Computed values

Within scalar-relativistic MP2, the rhodium–palladium neutral-atom pair in isolation (ΔE = E_pair − ΣE_atom, lowest electronic state identified) (remark: not checked against measurements) is found to have an interatomic potential energy U(r) at r = 0.4 Å of 5650.1 eV, an interatomic potential energy U(r) at r = 0.6 Å of 1693.6 eV, an interatomic potential energy U(r) at r = 0.7 Å of 976.8 eV, an interatomic potential energy U(r) at r = 0.8 Å of 560.3 eV, an interatomic potential energy U(r) at r = 0.9 Å of 330.3 eV and an interatomic potential energy U(r) at r = 1 Å of 200.6 eV.
Within scalar-relativistic Hartree-Fock, the fluorine–niobium neutral-atom pair in isolation (ΔE = E_pair − ΣE_atom, lowest electronic state identified) (remark: not checked against measurements) is found to have an interatomic potential energy U(r) at r = 1.1 Å of 28.17 eV, an interatomic potential energy U(r) at r = 1.2 Å of 16.02 eV, an interatomic potential energy U(r) at r = 1.3 Å of 8.196 eV, an interatomic potential energy U(r) at r = 1.4 Å of 3.199 eV, an interatomic potential energy U(r) at r = 1.5 Å of -0.079 eV and an interatomic potential energy U(r) at r = 1.6 Å of -2.116 eV.
Within scalar-relativistic PBE0, an isolated pair of neutral Na and Lu atoms (lowest electronic state found, relative to the separate atoms) (remark: not checked against measurements) is found to have an interatomic potential energy U(r) at r = 0.6 Å of 617.4 eV, an interatomic potential energy U(r) at r = 0.7 Å of 352.9 eV, an interatomic potential energy U(r) at r = 0.8 Å of 213.6 eV, an interatomic potential energy U(r) at r = 0.9 Å of 136.5 eV, an interatomic potential energy U(r) at r = 1 Å of 90.65 eV and an interatomic potential energy U(r) at r = 1.1 Å of 61.22 eV.
an isolated pair of neutral Cl and Pt atoms (lowest electronic state found, relative to the separate atoms) was studied in scalar-relativistic LDA (remark: not checked against measurements), where its interatomic potential energy U(r) at r = 0.3 Å equals 7698.9 eV, its interatomic potential energy U(r) at r = 0.35 Å equals 5164.4 eV, its interatomic potential energy U(r) at r = 0.4 Å equals 3574.6 eV, its interatomic potential energy U(r) at r = 0.45 Å equals 2523.5 eV, its interatomic potential energy U(r) at r = 0.5 Å equals 1820.7 eV and its interatomic potential energy U(r) at r = 0.6 Å equals 1012.0 eV.
an isolated pair of neutral Li and Al atoms (lowest electronic state found, relative to the separate atoms) was studied in scalar-relativistic MP2 (remark: not checked against measurements), where its interatomic potential energy U(r) at r = 1.2 Å equals 8.697 eV, its interatomic potential energy U(r) at r = 1.3 Å equals 6.513 eV, its interatomic potential energy U(r) at r = 1.4 Å equals 4.856 eV, its interatomic potential energy U(r) at r = 1.5 Å equals 3.569 eV, its interatomic potential energy U(r) at r = 1.6 Å equals 2.568 eV and its interatomic potential energy U(r) at r = 1.8 Å equals 1.219 eV.
Within scalar-relativistic LDA, the chromium–tellurium neutral-atom pair in isolation (ΔE = E_pair − ΣE_atom, lowest electronic state identified) (remark: not checked against measurements) is found to have an interatomic potential energy U(r) at r = 0.7 Å of 625.1 eV, an interatomic potential energy U(r) at r = 0.8 Å of 388.9 eV, an interatomic potential energy U(r) at r = 0.9 Å of 252.8 eV, an interatomic potential energy U(r) at r = 1 Å of 165.6 eV, an interatomic potential energy U(r) at r = 1.1 Å of 108.0 eV and an interatomic potential energy U(r) at r = 1.2 Å of 69.86 eV.
an isolated pair of neutral Ru and Te atoms (lowest electronic state found, relative to the separate atoms) was studied in scalar-relativistic Hartree-Fock (remark: not checked against measurements), where its interatomic potential energy U(r) at r = 0.8 Å equals 648.3 eV, its interatomic potential energy U(r) at r = 0.9 Å equals 411.2 eV, its interatomic potential energy U(r) at r = 1 Å equals 268.0 eV, its interatomic potential energy U(r) at r = 1.1 Å equals 176.9 eV, its interatomic potential energy U(r) at r = 1.2 Å equals 117.5 eV and its interatomic potential energy U(r) at r = 1.3 Å equals 77.69 eV.
the lithium–nickel neutral-atom pair in isolation (ΔE = E_pair − ΣE_atom, lowest electronic state identified) was studied in scalar-relativistic MP2 (remark: not checked against measurements; less sure, as one determinant describes the pair poorly; far from CCSD(T), as second order isn't enough), where its interatomic potential energy U(r) at r = 1.3 Å equals 0.799 eV.
Within scalar-relativistic MP2, the beryllium–fluorine neutral-atom pair in isolation (ΔE = E_pair − ΣE_atom, lowest electronic state identified) (remark: not checked against measurements) is found to have an interatomic potential energy U(r) at r = 0.05 Å of 7544.3 eV, an interatomic potential energy U(r) at r = 0.07 Å of 4847.7 eV, an interatomic potential energy U(r) at r = 0.1 Å of 2928.8 eV, an interatomic potential energy U(r) at r = 0.125 Å of 2077.3 eV, an interatomic potential energy U(r) at r = 0.15 Å of 1532.7 eV and an interatomic potential energy U(r) at r = 0.2 Å of 899.9 eV.
the lithium–rhenium neutral-atom pair in isolation (ΔE = E_pair − ΣE_atom, lowest electronic state identified) was studied in scalar-relativistic r²SCAN (remark: not checked against measurements), where its interatomic potential energy U(r) at r = 0.4 Å equals 703.9 eV, its interatomic potential energy U(r) at r = 0.45 Å equals 504.5 eV, its interatomic potential energy U(r) at r = 0.5 Å equals 368.3 eV and its interatomic potential energy U(r) at r = 0.6 Å equals 206.8 eV.
the sulfur–technetium neutral-atom pair in isolation (ΔE = E_pair − ΣE_atom, lowest electronic state identified) was studied in scalar-relativistic Hartree-Fock (remark: not checked against measurements), where its interatomic potential energy U(r) at r = 0.6 Å equals 733.5 eV, its interatomic potential energy U(r) at r = 0.7 Å equals 450.3 eV, its interatomic potential energy U(r) at r = 0.8 Å equals 283.2 eV, its interatomic potential energy U(r) at r = 0.9 Å equals 177.6 eV, its interatomic potential energy U(r) at r = 1 Å equals 111.8 eV and its interatomic potential energy U(r) at r = 1.1 Å equals 71.03 eV.
Within scalar-relativistic r²SCAN, the lithium–strontium neutral-atom pair in isolation (ΔE = E_pair − ΣE_atom, lowest electronic state identified) (remark: not checked against measurements) is found to have an interatomic potential energy U(r) at r = 0.35 Å of 733.1 eV, an interatomic potential energy U(r) at r = 0.4 Å of 537.1 eV, an interatomic potential energy U(r) at r = 0.45 Å of 397.3 eV, an interatomic potential energy U(r) at r = 0.5 Å of 298.0 eV, an interatomic potential energy U(r) at r = 0.6 Å of 176.6 eV and an interatomic potential energy U(r) at r = 0.7 Å of 112.3 eV.
the silicon–mercury neutral-atom pair in isolation (ΔE = E_pair − ΣE_atom, lowest electronic state identified) was studied in scalar-relativistic PBE0 (remark: not checked against measurements), where its interatomic potential energy U(r) at r = 0.6 Å equals 905.7 eV, its interatomic potential energy U(r) at r = 0.7 Å equals 542.7 eV, its interatomic potential energy U(r) at r = 0.8 Å equals 339.5 eV, its interatomic potential energy U(r) at r = 0.9 Å equals 213.0 eV, its interatomic potential energy U(r) at r = 1 Å equals 133.7 eV and its interatomic potential energy U(r) at r = 1.1 Å equals 84.75 eV.
Within scalar-relativistic Hartree-Fock, the neon–chromium neutral-atom pair in isolation (ΔE = E_pair − ΣE_atom, lowest electronic state identified) (remark: not checked against measurements) is found to have an interatomic potential energy U(r) at r = 0.9 Å of 75.08 eV, an interatomic potential energy U(r) at r = 1 Å of 50.15 eV, an interatomic potential energy U(r) at r = 1.1 Å of 32.42 eV, an interatomic potential energy U(r) at r = 1.2 Å of 20.69 eV, an interatomic potential energy U(r) at r = 1.3 Å of 13.21 eV and an interatomic potential energy U(r) at r = 1.4 Å of 8.560 eV.
the sodium–phosphorus neutral-atom pair in isolation (ΔE = E_pair − ΣE_atom, lowest electronic state identified) was studied in scalar-relativistic PBE0 (remark: not checked against measurements), where its interatomic potential energy U(r) at r = 2.4 Å equals -1.187 eV.
Within scalar-relativistic r²SCAN, the strontium–technetium neutral-atom pair in isolation (ΔE = E_pair − ΣE_atom, lowest electronic state identified) (remark: not checked against measurements; r2SCAN's free Tc atom has a configuration that isn't the lowest in CCSD(T)) is found to have an interatomic potential energy U(r) at r = 1.6 Å of 10.75 eV, an interatomic potential energy U(r) at r = 1.8 Å of 3.372 eV, an interatomic potential energy U(r) at r = 2 Å of 0.602 eV, an interatomic potential energy U(r) at r = 2.2 Å of -0.543 eV and an interatomic potential energy U(r) at r = 2.4 Å of -1.021 eV.
the lithium–manganese neutral-atom pair in isolation (ΔE = E_pair − ΣE_atom, lowest electronic state identified) was studied in scalar-relativistic r²SCAN (remark: not checked against measurements), where its interatomic potential energy U(r) at r = 0.7 Å equals 65.51 eV, its interatomic potential energy U(r) at r = 0.8 Å equals 39.81 eV, its interatomic potential energy U(r) at r = 0.9 Å equals 24.53 eV, its interatomic potential energy U(r) at r = 1 Å equals 15.72 eV, its interatomic potential energy U(r) at r = 1.1 Å equals 10.65 eV and its interatomic potential energy U(r) at r = 1.2 Å equals 7.727 eV.
Within scalar-relativistic PBE0, the germanium–krypton neutral-atom pair in isolation (ΔE = E_pair − ΣE_atom, lowest electronic state identified) (remark: not checked against measurements) is found to have an interatomic potential energy U(r) at r = 1.2 Å of 62.87 eV, an interatomic potential energy U(r) at r = 1.3 Å of 42.76 eV, an interatomic potential energy U(r) at r = 1.4 Å of 29.11 eV, an interatomic potential energy U(r) at r = 1.5 Å of 19.83 eV, an interatomic potential energy U(r) at r = 1.6 Å of 13.51 eV and an interatomic potential energy U(r) at r = 1.8 Å of 6.265 eV.
the silver–thallium neutral-atom pair in isolation (ΔE = E_pair − ΣE_atom, lowest electronic state identified) was studied in scalar-relativistic Hartree-Fock (remark: not checked against measurements), where its interatomic potential energy U(r) at r = 0.9 Å equals 506.3 eV, its interatomic potential energy U(r) at r = 1 Å equals 325.3 eV and its interatomic potential energy U(r) at r = 1.1 Å equals 212.2 eV.
Within scalar-relativistic MP2, the magnesium–krypton neutral-atom pair in isolation (ΔE = E_pair − ΣE_atom, lowest electronic state identified) (remark: not checked against measurements) is found to have an interatomic potential energy U(r) at r = 1.8 Å of 5.706 eV, an interatomic potential energy U(r) at r = 2 Å of 3.095 eV, an interatomic potential energy U(r) at r = 2.2 Å of 1.793 eV, an interatomic potential energy U(r) at r = 2.4 Å of 1.096 eV, an interatomic potential energy U(r) at r = 2.6 Å of 0.689 eV and an interatomic potential energy U(r) at r = 2.8 Å of 0.432 eV.
Within scalar-relativistic r²SCAN, the potassium–chromium neutral-atom pair in isolation (ΔE = E_pair − ΣE_atom, lowest electronic state identified) (remark: not checked against measurements) is found to have an interatomic potential energy U(r) at r = 1.8 Å of 3.670 eV, an interatomic potential energy U(r) at r = 2 Å of 1.852 eV, an interatomic potential energy U(r) at r = 2.2 Å of 0.861 eV, an interatomic potential energy U(r) at r = 2.4 Å of 0.262 eV, an interatomic potential energy U(r) at r = 2.6 Å of -0.111 eV and an interatomic potential energy U(r) at r = 2.8 Å of -0.337 eV.
Within scalar-relativistic Hartree-Fock, the strontium–antimony neutral-atom pair in isolation (ΔE = E_pair − ΣE_atom, lowest electronic state identified) (remark: not checked against measurements) is found to have an interatomic potential energy U(r) at r = 0.3 Å of 11347.9 eV, an interatomic potential energy U(r) at r = 0.35 Å of 7794.8 eV, an interatomic potential energy U(r) at r = 0.4 Å of 5397.4 eV, an interatomic potential energy U(r) at r = 0.45 Å of 3835.0 eV, an interatomic potential energy U(r) at r = 0.5 Å of 2821.2 eV and an interatomic potential energy U(r) at r = 0.6 Å of 1640.4 eV.
Within scalar-relativistic PBE0, an isolated pair of neutral Ni and Pt atoms (lowest electronic state found, relative to the separate atoms) (remark: not checked against measurements; lacks spin-orbit coupling, which matters here) is found to have an interatomic potential energy U(r) at r = 1 Å of 153.9 eV, an interatomic potential energy U(r) at r = 1.1 Å of 94.37 eV, an interatomic potential energy U(r) at r = 1.2 Å of 57.99 eV, an interatomic potential energy U(r) at r = 1.3 Å of 35.35 eV, an interatomic potential energy U(r) at r = 1.4 Å of 21.07 eV and an interatomic potential energy U(r) at r = 1.5 Å of 11.89 eV.
Within scalar-relativistic CCSD(T), the sulfur–cobalt neutral-atom pair in isolation (ΔE = E_pair − ΣE_atom, lowest electronic state identified) (remark: not checked against measurements) is found to have an interatomic potential energy U(r) at r = 0.6 Å of 483.5 eV, an interatomic potential energy U(r) at r = 0.7 Å of 275.1 eV, an interatomic potential energy U(r) at r = 0.8 Å of 154.1 eV, an interatomic potential energy U(r) at r = 0.9 Å of 89.41 eV, an interatomic potential energy U(r) at r = 1 Å of 54.02 eV and an interatomic potential energy U(r) at r = 1.1 Å of 33.14 eV.